First-principles data

Compound & Symmetry & Method & Magnetic moment [μB per atom] \\
\hline
PbHgMo2S4 & P3m1 & DFT-r2SCAN & 0.00 \\
MgZnNBr & I2$_1$2$_1$2$_1$ & DFT-r2SCAN & 0.00 \\
silicon oxide phosphate (Si$_5$O(PO$_4$)$_6$) & R$\bar{3}$ & DFT-r2SCAN & 0.00 \\
SrGa3 & Cmcm & r²SCAN+rVV10 & 0.00 \\